Calculated properties

r²SCAN run on ZB gallium monoarsenide, pair made of a substitutional Sn impurity at the Ga site and a substitutional Cu impurity at the Ga site, q = -1 (remark: such values missed their lab check; one k-point can split like atoms by about 0.3 eV) finished: ΔEB(As 3d) w.r.t. perfect bulk (initial-state approx., 1 atom, 1.4 Å from defect center) = -0.34 eV, initial-state chemical shift of the As 3d binding energy with respect to the defect-free host, averaged over 2 atoms located 3.1 Å from the center of the defect = -0.69 eV, initial-state chemical shift of the As 3d binding energy with respect to the defect-free host, averaged over 2 atoms located 3.3 Å from the center of the defect = 0.05 eV, ΔEB(As 3d) w.r.t. perfect bulk (initial-state approx., 1 atom, 4.1 Å from defect center) = -0.70 eV, ΔEB(As 3d) w.r.t. perfect bulk (initial-state approx., 1 atom, 4.4 Å from defect center) = 0.09 eV
r²SCAN run on CuAu-I ordered InGaAs2 (space group P-4m2), Ta on Ga's site, In and Ga in alternate (001) planes (the real alloy is mostly random), charge +2 (remark: such values missed their lab check; one k-point can split like atoms by about 0.3 eV) finished: initial-state chemical shift of the As 3d binding energy with respect to the defect-free host, averaged over 4 atoms located 2.5 Å from the center of the defect = 0.49 eV